{"compound": "BaSiAs2", "space_group": "C2/c", "method": "r²SCAN+rVV10", "nearest-neighbour Si–As distance [Å]": 2.35, "nearest-neighbour Ba–As distance [Å]": 3.21}
{"compound": "Zn6InGa2", "space_group": "P4/mmm", "method": "DFT-r2SCAN", "minimum Ga–Ga interatomic distance [Å]": 2.57, "nearest-neighbour Zn–Ga distance [Å]": 2.61, "minimum Zn–Zn interatomic distance [Å]": 2.70, "nearest-neighbour In–Ga distance [Å]": 3.08}
{"compound": "LuGa(BO3)2", "space_group": "R-3", "method": "DFT-r2SCAN", "nearest-neighbour B–O distance [Å]": 1.38, "nearest-neighbour Ga–O distance [Å]": 1.99, "nearest-neighbour Lu–O distance [Å]": 2.24}
{"compound": "Sr2Pt3Al9", "space_group": "Cmcm", "method": "DFT-r2SCAN", "nearest-neighbour Pt–Al distance [Å]": 2.63, "nearest-neighbour Sr–Al distance [Å]": 3.11}